Calculated properties

wurtzite AlN [P63mc], Os on Al's site, net spin 1 μB at charge 0 and 2 μB at charge -1 by DD-r2SCAN + one-dimensional multiphonon theory with HSE06 coupling (remark: such values missed their lab check badly, and real capture can be far faster) -> direct non-radiative multiphonon capture cross-section for electrons at 300 K, defect initially in charge state 0 6.4e-23 cm²
zinc-blende InP [F-43m], Mo on In's site, net spin 2 μB at charge +1 and 1 μB at charge 0 by r2SCAN + one-dimensional multiphonon theory with HSE06 coupling (remark: other routes probably dominate; such values missed their lab check badly, and real capture can be far faster) -> direct non-radiative multiphonon capture cross-section for electrons at 300 K, defect initially in charge state +1 7.3e-20 cm²
CuAu-I ordered In0.5Ga0.5As [P-4m2], antisite As on the Ga sublattice (AsGa), net spin 1 μB at charge +1 and 0 μB at charge 0 by r2SCAN + one-dimensional multiphonon theory with HSE06 coupling (remark: one charge would lose its carrier to a band; such values missed their lab check badly, and real capture can be far faster) -> direct non-radiative multiphonon capture cross-section for electrons at 300 K, defect initially in charge state +1 3.9e-15 cm²
anatase TiO2, Fe-on-Ti substitution (FeTi), net spin 4 μB at charge 0 and 5 μB at charge -1 by DD-r2SCAN + one-dimensional multiphonon theory with HSE06 coupling (remark: the host also self-traps holes; from an extrapolated curve; other routes probably dominate; such values missed their lab check badly, and real capture can be far faster) -> σp(T = 300 K) for direct multiphonon capture of a hole at a defect of charge -1 5.3e-17 cm²
cubic GaAs, Pd-on-Ga substitution (PdGa), net spin 2 μB at charge +1 and 3 μB at charge 0 by HISS + one-dimensional multiphonon theory with HSE06 coupling (remark: the spin is unsure; such values missed their lab check badly, and real capture can be far faster) -> σp(T = 300 K) for direct multiphonon capture of a hole at a defect of charge 0 3.2e-14 cm²
ordered Hf0.5Zr0.5O2 [Pc], N interstitial (N_{i}), net spin 1 μB at charge 0 and 0 μB at charge -1 by DD-r2SCAN + one-dimensional multiphonon theory with HSE06 coupling (remark: one vibration describes it poorly; the host also self-traps holes; other routes probably dominate; depends on where the coupling is taken; such values missed their lab check badly, and real capture can be far faster) -> σp(T = 300 K) for direct multiphonon capture of a hole at a defect of charge -1 1.8e-17 cm²
3C-SiC, Al-on-Si substitution (AlSi), net spin 1 μB at charge 0 and 0 μB at charge -1 by DD-r2SCAN + one-dimensional multiphonon theory with HSE06 coupling (remark: from an extrapolated curve; near or past the s-wave limit, so it only shows fast capture; such values missed their lab check badly, and real capture can be far faster) -> σp(T = 300 K) for direct multiphonon capture of a hole at a defect of charge -1 8.5e-13 cm²
hexagonal GaN, Ta interstitial (Ta_{i}), net spin 1 μB at charge +4 and 0 μB at charge +3, in a metastable form at charge +4 by r2SCAN + one-dimensional multiphonon theory with HSE06 coupling (remark: the same atoms are lower as another defect; an unsure charge correction; from an extrapolated curve; other routes probably dominate; such values missed their lab check badly, and real capture can be far faster) -> direct non-radiative multiphonon capture cross-section for electrons at 300 K, defect initially in charge state +4 4.9e-20 cm²
hexagonal La2O3 [P-3m1], Ni on La's site, net spin 4 μB at charge +1 and 3 μB at charge 0 by HISS + one-dimensional multiphonon theory with HSE06 coupling (remark: the same atoms are lower as another defect; the host also self-traps holes; from an extrapolated curve; such values missed their lab check badly, and real capture can be far faster) -> σp(T = 300 K) for direct multiphonon capture of a hole at a defect of charge 0 1e-14 cm²
monoclinic HfO2 [P21/c], N–N complex (NO–NO), on the O site with 4 Hf neighbours at a mean 2.20 Å and the O site with 4 Hf neighbours at a mean 2.20 Å, net spin 0 μB at charge 0 and 1 μB at charge -1, in a metastable form at charge 0 by DD-r2SCAN + one-dimensional multiphonon theory with HSE06 coupling (remark: one charge is never the lowest (negative U); a lower electronic state was found; the carrier changes its orbital on the way; the host also self-traps holes; other routes probably dominate; such values missed their lab check badly, and real capture can be far faster) -> σp(T = 300 K) for direct multiphonon capture of a hole at a defect of charge -1 2.4e-20 cm²
zinc-blende GaP [F-43m], Ag on Ga's site, net spin 1 μB at charge -1 and 0 μB at charge -2 by HSE06 + one-dimensional multiphonon theory (remark: from an extrapolated curve; other routes probably dominate; such values missed their lab check badly, and real capture can be far faster) -> σp(T = 300 K) for direct multiphonon capture of a hole at a defect of charge -2 1.1e-22 cm², σp(T = 150 K) for direct multiphonon capture of a hole at a defect of charge -2 1.1e-24 cm², σp(T = 450 K) for direct multiphonon capture of a hole at a defect of charge -2 4.9e-21 cm², hole capture coefficient Cp at 300 K by direct multiphonon capture, initial charge state -2 1.5e-15 cm³/s, apparent activation energy Eσ for hole capture at charge -2, from the cross-section near 300 K 0.23 eV
zincblende BN, B self-interstitial (B_{i}), net spin 1 μB at charge +2 and 0 μB at charge +1 by DD-r2SCAN + one-dimensional multiphonon theory with HSE06 coupling (remark: one charge is never the lowest (negative U); one vibration describes it poorly; such values missed their lab check badly, and real capture can be far faster) -> σp(T = 300 K) for direct multiphonon capture of a hole at a defect of charge +1 4.5e-18 cm²
quartz (SiO2) [P3221], F–Hf complex (FO–HfSi), net spin 0 μB at charge +1 and 1 μB at charge 0, in a metastable form at charge +1 by HISS + one-dimensional multiphonon theory with HSE06 coupling (remark: it has rearranged away from the named sites; one charge is never the lowest (negative U); the carrier changes its orbital on the way; one vibration describes it poorly; such values missed their lab check badly, and real capture can be far faster) -> σp(T = 300 K) for direct multiphonon capture of a hole at a defect of charge 0 1.5e-22 cm²
cubic In2O3, Tc-on-In substitution (TcIn), on the In site with 6 O neighbours at a mean 2.19 Å, net spin 1 μB at charge +3 and 2 μB at charge +2 by HISS + one-dimensional multiphonon theory with HSE06 coupling (remark: other routes probably dominate; depends on where the coupling is taken; such values missed their lab check badly, and real capture can be far faster) -> direct non-radiative multiphonon capture cross-section for electrons at 300 K, defect initially in charge state +3 6.5e-20 cm²
tetragonal SrTiO3 [I4/mcm], Pd-on-Ti substitution (PdTi), net spin 1 μB at charge -1 and 2 μB at charge -2 by HSE06 + one-dimensional multiphonon theory (remark: the carrier changes its orbital on the way; depends on the cell's size; may include a distortion of the host itself; from an extrapolated curve; other routes probably dominate; such values missed their lab check badly, and real capture can be far faster) -> σp(T = 300 K) for direct multiphonon capture of a hole at a defect of charge -2 2.1e-18 cm², σp(T = 150 K) for direct multiphonon capture of a hole at a defect of charge -2 1.3e-18 cm², σp(T = 450 K) for direct multiphonon capture of a hole at a defect of charge -2 4.4e-18 cm², hole capture coefficient Cp at 300 K by direct multiphonon capture, initial charge state -2 1.4e-11 cm³/s, apparent activation energy Eσ for hole capture at charge -2, from the cross-section near 300 K 0.04 eV
θ-Al2O3 [C2/m], missing Al atom (VAl), on the Al site with 4 O neighbours at a mean 1.77 Å, net spin 2 μB at charge -1 and 1 μB at charge -2, in a metastable form at charge -2 by DD-r2SCAN + one-dimensional multiphonon theory with HSE06 coupling (remark: from an extrapolated curve; other routes probably dominate; such values missed their lab check badly, and real capture can be far faster) -> σp(T = 300 K) for direct multiphonon capture of a hole at a defect of charge -2 3.8e-19 cm²
InGaZnO4 [P2/m], Sn–vacancy complex (SnGa–VZn), with its cations ordered, net spin 1 μB at charge +2 and 0 μB at charge +1 by r2SCAN + one-dimensional multiphonon theory with HSE06 coupling (remark: one charge is never the lowest (negative U); from an extrapolated curve; other routes probably dominate; such values missed their lab check badly, and real capture can be far faster) -> direct non-radiative multiphonon capture cross-section for electrons at 300 K, defect initially in charge state +2 7.8e-15 cm²
diamond cubic Si [Fd-3m], Se on Si's site next to Te on Si's site, net spin 1 μB at charge +1 and 0 μB at charge 0 by r2SCAN + one-dimensional multiphonon theory with HSE06 coupling (remark: depends on the cell's size; other routes probably dominate; such values missed their lab check badly, and real capture can be far faster) -> direct non-radiative multiphonon capture cross-section for electrons at 300 K, defect initially in charge state +1 1e-14 cm²
MgO [Fm-3m], Pt-on-Mg substitution (PtMg), net spin 1 μB at charge +1 and 2 μB at charge 0 by r2SCAN + one-dimensional multiphonon theory with HSE06 coupling (remark: the carrier changes its orbital on the way; other routes probably dominate; such values missed their lab check badly, and real capture can be far faster) -> direct non-radiative multiphonon capture cross-section for electrons at 300 K, defect initially in charge state +1 3.4e-20 cm²
sphalerite ZnSe, antisite Se on the Zn sublattice (SeZn), net spin 0 μB at charge +2 and 1 μB at charge +1 by r2SCAN + one-dimensional multiphonon theory with HSE06 coupling (remark: a lower electronic state was found; the carrier changes its orbital on the way; one charge would lose its carrier to a band; from an extrapolated curve; other routes probably dominate; such values missed their lab check badly, and real capture can be far faster) -> direct non-radiative multiphonon capture cross-section for electrons at 300 K, defect initially in charge state +2 1.4e-17 cm²
sinoite (Si2N2O), Mn-on-Si substitution (MnSi), net spin 2 μB at charge +1 and 3 μB at charge 0 by DD-r2SCAN + one-dimensional multiphonon theory with HSE06 coupling (remark: such values missed their lab check badly, and real capture can be far faster) -> σp(T = 300 K) for direct multiphonon capture of a hole at a defect of charge 0 5.5e-16 cm²
beta-Si3N4, Ge–Hf complex (GeSi–HfSi), net spin 0 μB at charge 0 and 1 μB at charge -1 by r2SCAN + one-dimensional multiphonon theory with HSE06 coupling (remark: one charge is never the lowest (negative U); the pair isn't bound at some charges; such values missed their lab check badly, and real capture can be far faster) -> direct non-radiative multiphonon capture cross-section for electrons at 300 K, defect initially in charge state 0 4.8e-14 cm²
zincblende GaSb, missing Ga atom (VGa), net spin 1 μB at charge -2 and 0 μB at charge -3 by HISS + one-dimensional multiphonon theory with HSE06 coupling (remark: other routes probably dominate; such values missed their lab check badly, and real capture can be far faster) -> direct non-radiative multiphonon capture cross-section for electrons at 300 K, defect initially in charge state -2 2.2e-19 cm²
monoclinic Ga2O3, Li–vacancy complex (LiGa–VO), on the Ga site with 4 O neighbours at a mean 1.84 Å and the O site with 3 Ga neighbours at a mean 1.91 Å, net spin 1 μB at charge +1 and 0 μB at charge 0 by HSE06 + one-dimensional multiphonon theory (remark: the carrier changes its orbital on the way; other routes probably dominate; such values missed their lab check badly, and real capture can be far faster) -> direct non-radiative multiphonon capture cross-section for electrons at 300 K, defect initially in charge state +1 1.8e-21 cm², direct non-radiative multiphonon capture cross-section for electrons at 150 K, defect initially in charge state +1 1.3e-22 cm², direct non-radiative multiphonon capture cross-section for electrons at 450 K, defect initially in charge state +1 2e-20 cm², electron capture coefficient Cn at 300 K by direct multiphonon capture, initial charge state +1 3.9e-14 cm³/s, activation energy of the electron capture cross-section near 300 K, charge state +1 0.14 eV